DD-PBE0 on HSE06 geometries gives a F–N defect pair (F$_{\mathrm{i}}$–N$_{\mathrm{O}}$) in baddeleyite-type HfO$_{2}$ (charge -1, spin 1/2, on the O site with 3 Hf at a mean 2.08 Å, about C1 symmetry, nucleus: F with 1 N at 2.15 Å, 3 Hf at 2.20 to 2.57 Å and 3 O at 2.34 to 2.46 Å, part of the defect, 2.15 Å from the atom with the most spin) (remark: this charge is never the stable one) a ¹⁹F isotropic hfc constant of 562 MHz, a ¹⁹F axial hyperfine parameter (A∥ − a$_{iso}$)/2 of 150 MHz and a net spin within the atom's Voronoi cell of 0.084 electrons.
PBEsol ΔSCF on HSE06 geometries predicts that an Al atom (bonded to 4 O at 1.81 to 2.04 Å; 1.5 Å from the defect's centre; 1.0 Å into the amorphous Al2O3 from the interface) at an O vacancy (charge 0; 1.0 Å into the amorphous Al2O3 from the interface) in a stack of amorphous HfO2 on amorphous Al2O3 (remark: atoms' shifts narrowly missed their lab check; one small model of the interface; the frozen core made Al's shifts 12% off in test molecules) has an E$_{B}$ − ⟨E$_{B}$⟩ for Al 2p (average taken inside the amorphous Al$_{2}$O$_{3}$ without the defect) of -0.91 eV, an Al 2p ΔBE (initial-state part, ref. mean BE inside a-Al$_{2}$O$_{3}$ without the defect) of -0.23 eV and an Al 2p CLS, screening part (ref. mean line inside defect-free a-Al$_{2}$O$_{3}$) of -0.68 eV.
transition-state theory on ωB97M-V//r2SCAN+rVV10 predicts that the reaction O-H* + HfCp(NMe2)3 → O-Hf(C5H5)(NMe2)2* + HNMe2 (HfCp(NMe2)3 = (cyclopentadienyl)tris(dimethylamido)hafnium) at a full inhibitor layer of butylphosphonic acid (bound by BuPO3H2 + OH* → PC4H10O3* + H2O; 3.4 per nm²) on a-SiO$_{2}$ (4.1 OH/nm²) (1.45 nm² supercell, gas pressure 10 Pa) (remark: not checked against measurements; from a constrained structure, not a true saddle; one patch of a glass that a learned potential made; the separated products may be too high; the slab has a lower form; the true top may be higher; with estimated vibrations) has a log10 of net reaction events per site per second at 150 °C, disregarding competing reactions of -19.3, a log10 of net reaction events per site per second at 250 °C, disregarding competing reactions of -16.6 and a log10 of net reaction events per site per second at 350 °C, disregarding competing reactions of -14.7.
r2SCAN on HSE06 geometries predicts that a N self-interstitial (N$_{\mathrm{i}}$) in wurtzite GaN (charge +1, spin 1, about Cs symmetry, nucleus: Ga with 4 N at 1.96 Å, 2.91 Å from the atom with the most spin) has a ⁶⁹Ga quadrupole coupling constant of 2.35 MHz and a net spin within the atom's Voronoi cell of 0.001 electrons.
r²SCAN gives an extra Cu atom in amorphous SiO2 with one OH group to six Si (charge 0, mean over cells) (remark: the glass is a bond-switching model) a Bader atomic charge of Cu at the migration starting point of 0.91 e, a net spin moment at the initial site of the migration path of 1 Bohr magnetons, a nearest-neighbor distance of Cu in the initial state of migration of 1.49 Å and a distortion energy of the amorphous matrix in the initial state of migration of 5.93 eV.
r2SCAN+rVV10 gives an N atom (in C2H6N; bonded to 2 C, and to 2 Mo of the surface) of reacted Mo(NtBu)2(NMe2)2 (split into C10H24MoN3 (on Mo) and C2H6N (on Mo)) on bare (110)-oriented molybdenum surface (surface coverage 0.65 nm⁻²) (remark: other products may be lower) a N-C bond distance of 1.47 Å, a min. N-Mo bond length (to surface) of 2.19 Å, a longest N–Mo bond length to the surface of 2.24 Å and a height along the surface normal, measured from the adsorbate-free slab's topmost heavy atom of 1.9 Å.
optB88-vdW//rev-vdW-DF2 predicts that the fragmentation of a C6 chain adsorbed on Si-terminated NiSi$_{2}$(111) into surface-bound CCCCC and adsorbed atomic carbon (chain-C6: a chain of bare carbon atoms) (remark: the same calculation in rev-vdW-DF2 missed its lab check; the surface itself rearranges; no saddle, and the path may rise further; the top lies below the separated reactants or products) has an energy of the highest point on the proposed path relative to the adsorbed reactant of 1.68 eV.
r2SCAN+rVV10 predicts that ZrO$_{2}$ with the monoclinic P21/c structure and dual cation substitution by Mg (3.12%) and Mo (3.12%) (stress-free, Zr$_{30}$MgMoO$_{64}$ SQS supercell, one configuration) has an orientationally averaged static dielectric constant, clamped cell of 20.5, a smallest principal component of the clamped static dielectric tensor of 16.5, an intermediate principal clamped static permittivity ε^S of 21.5 and a highest principal static relative permittivity at constant strain of 23.3.
r²SCAN predicts that interstitial H in amorphous In-Ga-Zn oxide (In:Ga:Zn = 3:2:1) (remark: a learned potential made the glass; not checked against measurements; the RPA puts such levels lower in energy; some of its traps are shallow in r2SCAN, and may ionise in a larger cell) has a SD over samples of the (+1/-1) charge-transition level between the most stable sites of each charge of 0.15 eV.
optB88-vdW//r2SCAN+rVV10 predicts that the reaction RuO4 → RuO3* + O* at a full inhibitor layer of CF3COOH (bound by CF3COOH → C2O2F3* + ½ H2; 6.1 per nm²), less one molecule per cell, on Cu (111), bare (1.48 nm² supercell) (remark: not checked against measurements; the inhibitors move aside, over an unknown barrier) has an energy of the transition state with respect to the separated reactants of -1.60 eV, a surface reaction barrier starting from the adsorbed state of 1.01 eV, an increase in TS energy caused by the inhibitor, relative to the uninhibited surface, each at its best site of 0.29 eV and an energy of the adsorbed products relative to the separated reactants of -1.97 eV.
HSE06+rVV10 on r2SCAN+rVV10 geometries predicts that one Ta atom on free-standing monolayer 1H-MoS2 with three empty S columns about one ring (remark: the same calculation in r2SCAN+rVV10 missed its lab check) has a depth of the deepest binding site below the free-atom energy (positive if bound) of 8.25 eV, a transition-state energy relative to the isolated atom, for passage through the sheet of -5.91 eV, an energy at the global minimum site vs. adatom on the pristine sheet of -5.33 eV and a ΔE$_{TS}$ for passing through the sheet (ref. adatom on pristine sheet) of -2.98 eV.
DFT-LDA gives the noncentrosymmetric orthorhombic Pca2₁ polymorph of Hf$_{0.5}$Zr$_{0.5}$O$_{2}$ (film orientation (011), +2% biaxial strain, Hf$_{16}$Zr$_{16}$O$_{64}$ simulation cell, one quasi-random structure) (remark: not checked against measurements) an a-axis lattice constant of 5.302 Å, a b-axis length of 5.000 Å and a c of 5.030 Å.
r²SCAN predicts that an O atom (neighbours Ga at 1.90 Å (which has 4 O), Zn at 2.00 Å (4 O), Zn at 2.10 Å (4 O), In at 2.20 Å (3 O); 3.19 Å from the defect) at an O vacancy (charge +1; the missing O was bonded to 2 In and 2 Zn; nearest metals In at 1.9 Å, Zn at 2.1 Å, In at 2.4 Å, Zn at 2.5 Å and Zn at 3.5 Å) in amorphous In-Ga-Zn-O (In:Ga:Zn = 2:1:3) (remark: a learned potential made the glass; this form is never the stable one in HSE06) has an integrated s spin density within the atom's PAW sphere of 0.005 electrons and a n$_{p}$↑ − n$_{p}$↓ within the atomic PAW sphere of 0.048 electrons.
RPBE gives an Al(100) substrate with a pseudomorphic Au coating (remark: the same calculation in r2SCAN+rVV10 missed its lab check on wetting) a per-atom energy of deposited monolayer 1 relative to the unstrained bulk metal (negative if the film wets the substrate) of -0.57 eV, a differential formation energy per atom of monolayer 2 (reference: unstrained bulk metal) of 0.09 eV, a differential formation energy per atom of monolayer 3 (reference: unstrained bulk metal) of 0.01 eV, a Δγ = (E$_{ML}$/sub − E$_{sub}$ − N E$_{bulk}$)/A of -1.11 J m-2, an adsorption energy per atom of the first monolayer, free-atom reference (positive = exothermic) of 3.03 eV and an energy of the substrate-capped first monolayer relative to the uncapped overlayer, per film atom of 0.16 eV.
HSE06-D3(BJ)//r2SCAN+rVV10 predicts that the etch step *Ti + *OH + HBr(g) → *Ti-Br + H2O(g) (HBr turning OH into H2O) on hydroxylated anatase TiO$_{2}$(001) surface with 4.7 terminal OH per square nanometre (1.28 nm² surface cell) (remark: not checked against measurements; a barrierless path may exist; a higher saddle may lie on the way; the saddle covers only a later part of the step; the saddle covers only part of the step) has a reverse reaction barrier with the products still adsorbed of 0.40 eV.
RPBE//rev-vdW-DF2 gives the reaction Ru(chd)* + O* → Ru* + cyclo[CH(O)CH2CH2CHCHCH]* on Ru(10-11) (chd: 1,3-cyclohexadiene) (remark: this method puts whole depositions too far uphill) a Δ$_{r}$E for separately adsorbed species of 0.92 eV.
ωB97M-V//r2SCAN+rVV10 predicts that SiH(NMe2)3 adsorbed on 4H-SiC(0001), with one OH on each top Si atom (coverage 1.02 per nm², intact) (remark: not checked against measurements; an idealized termination) has an adsorption energy (negative if bound) of -0.69 eV.
r²SCAN gives Ce-doped polar orthorhombic ZrO$_{2}$ (Pca2₁) with Ce on 6.25% of cation sites (film orientation (111), -2% biaxial strain, Zr$_{30}$Ce$_{2}$O$_{64}$ simulation cell, one quasi-random structure) (remark: not checked against measurements) an a-axis lattice constant of 5.253 Å, a b-axis length of 5.068 Å and a c of 5.101 Å.
DFT-LDA predicts that t-phase ZrO$_{2}$ (P42/nmc) doped with 3.12% Al (cation-site basis) and 1.56% F (anion-site basis) (stress-free, Zr$_{31}$AlO$_{63}$F SQS supercell, one configuration) (remark: not checked against measurements) has a pseudocubic lattice parameter, shortest axis of 5.029 Å, an intermediate edge length of the pseudocubic cell of 5.029 Å and a longest cell edge in the pseudocubic setting of 5.103 Å.
LAK on r2SCAN geometries predicts that an In atom (neighbours O at 2.13, 2.13, 2.17, 2.19, 2.24 and 2.25 Å; nearest metal Ga at 3.10 Å; 5.23 Å from the defect) at an O vacancy (charge +1; the missing O was bonded to 1 In, 1 Ga and 1 Zn; nearest metals In at 2.3 Å, Zn at 2.3 Å, Ga at 2.6 Å, Zn at 3.2 Å and Zn at 3.4 Å) in low-density a-InGaZnO$_{4}$ (ρ = 5.53 g/cm³) (remark: a learned potential made the glass; it may ionize in a larger cell) has an integrated s spin density within the atom's PAW sphere of 0.003 electrons, a n$_{p}$↑ − n$_{p}$↓ within the atomic PAW sphere of 0.000 electrons and a d-orbital spin population in the atom's PAW sphere of 0.000 electrons.
a collision-limit estimate on ωB97M(2)//PBE0-D3(BJ) with Lindemann falloff gives the gas-phase reaction CH3C(O)NCH2 → CH2NCO + CH3 (remark: not checked against measurements) a lg(k$_{upper}$ / s⁻¹) at 300 °C, 100 Pa of N$_{2}$ of -8.7.
DFT-LDA gives In-substituted wurtzite GaN (33.3% cation-site substitution) ((0001) film, equibiaxial strain 0%, one SQS realization (Ga$_{32}$In$_{16}$N$_{48}$), single polarization domain) (remark: not checked against measurements) a stiffness coefficient C11 of 306 GPa, a stiffness coefficient C12 of 129 GPa, a stiffness coefficient C13 of 102 GPa, a stiffness coefficient C33 of 335 GPa and a stiffness coefficient C44 of 76 GPa.
r2SCAN with HSE06 band edges gives a W atom occupying a Ti lattice site (W$_{\mathrm{Ti}}$) in tetragonal BaO$_{3}$Ti in No. 99 (chemical potentials referenced to the elemental phases) (remark: the perfect host is probably unstable at 0 K; not checked against measurements) a formation energy ΔE$_{f}$ with the Fermi level at the center of the bandgap of 0.94 eV and a most stable charge state with the Fermi level at midgap of 2 e.
ωB97M-V/C-PCM//B3LYP-D4 gives the aqueous cleavage of the Si-O bond of Si(OH)3-OSi(OH)3 (a cluster model of SiO2) by water (helped by ethylenediamine) (3 further explicit waters, etchant at 1 mol/L, associative path) (remark: this method missed its lab check) a ΔG of the reactant complex vs. separated reactants (25 °C) of 5.3 kJ/mol, a ΔG‡(TS1) vs. separated reactants (Si–O formation + H transfer, 25 °C) of 35.2 kJ/mol, a ΔG of the adduct intermediate with respect to the separate reactants at 25 °C of 35.1 kJ/mol, a Gibbs free energy of TS2 (Si–O bond cleavage) relative to the separated reactants at 25 °C of 43.4 kJ/mol and a Gibbs energy ΔG of the post-reactive complex relative to the reactants at infinite separation (25 °C) of 0.7 kJ/mol.
r2SCAN+rVV10 predicts that one Ar atom in carbon-bridged OSG (SiCOH) with bridging CH$_{2}$:O = 1:3 (model Si$_{32}$C$_{16}$O$_{48}$H$_{32}$) (single-cell bottleneck, center-to-nearest-atom distance 1.65 Å in the pristine glass, closest approach 2.33 Å between Ar and H) (remark: not checked against measurements; the glass is a bond-switching model) has an activation energy of permeability (peak of the lowest-barrier path across the glass, gas-phase reference) of 0.31 eV, a percolation barrier for diffusion through the glass, measured from the deepest site of 0.53 eV and a ZPE correction to the activation energy of permeation of 0.02 eV.
rev-vdW-DF2 predicts that the surface step RuI$_{2}$(ads) → RuI(ads) + I(ads) on CsCl-structured RuSi(110) with mixed Ru/Si termination has a ruthenium-iodine distance in the activated complex (bond being broken) of 3.94 Å, a magnitude of the imaginary frequency at the transition state in the rigid-slab approximation of 30 cm^-1, a Q$_{ads}$^TS (Bader, net) of -1.03 e and a ZPVE correction to the forward barrier height of -0.01 eV.
rev-vdW-DF2 predicts that Al(N(CH$_{3}$)$_{2}$)2* on Al/Sc-terminated Al$_{3}$Sc(111) has a net charge of the adsorbed species by Bader analysis of -0.27 e, an adsorbate-induced work function change, one adsorbate per 1.16 nm² of -0.51 eV and a maximum harmonic vibrational wavenumber of the adsorbate of 3022 cm^-1.
r²SCAN gives an O atom (bonded to 3 Ga; 2.38 Å from the defect) at an O vacancy holding two H (charge 0; as two H on metals; the missing O was bonded to 3 Ga; nearest metals Ga at 1.6 Å, Ga at 1.8 Å, Ga at 2.7 Å, Ga at 2.8 Å and Ga at 3.4 Å) in Ga$_{2}$O$_{3}$ (amorphous) (remark: not checked against measurements; a learned potential made the glass; with the core hole its sign may differ) an initial-state oxygen 1s core-electron binding energy minus its mean value in the film without defects of -0.15 eV and a change in the atom's initial-state O 1s binding energy on introducing the defect of 0.01 eV.
GGA-PBEsol predicts that wurtzite-type Al$_{0.75}$Sc$_{0.25}$N with magnesium substituted on 4.17% and zirconium on 4.17% of the cation sites (σ = 0, monodomain, single SQS configuration, Al$_{32}$Sc$_{12}$Zr$_{2}$Mg$_{2}$N$_{48}$) (remark: not checked against measurements) has a stiffness coefficient C11 of 294 GPa, a stiffness coefficient C12 of 144 GPa, a stiffness coefficient C13 of 129 GPa, a stiffness coefficient C33 of 199 GPa and a stiffness coefficient C44 of 94 GPa.
optB88-vdW//rev-vdW-DF2 gives the conversion of Ta(NH$_{3}$)Cl* to Ta(HCl)(NH$_{2}$)* on N-terminated ε-TaN(10$\bar{1}$1) (remark: this method puts whole depositions too far uphill) a Δ$_{r}$E for separately adsorbed species of 1.58 eV.
scalar-relativistic CCSD(T) predicts that an isolated pair of neutral Ne and La atoms (lowest electronic state found, head-on collision, by centre-of-mass energy) (remark: not checked against measurements; less sure, as one determinant describes the pair poorly) has a r$_{min}$(E = 30 eV) of 1.279 Å.
r2SCAN+rVV10 gives zinc-blende-type Zn$_{0.67}$Mg$_{0.33}$O alloyed with Ti, with cation-site fractions of 2.08% Ti and 2.08% compensating vacancies (stress-free, Zn$_{30}$Mg$_{16}$TiO$_{48}$ SQS supercell, one configuration) an effective CN of O of 3.9 and a mean bond distance of O to its bonded neighbours of 1.960 Å.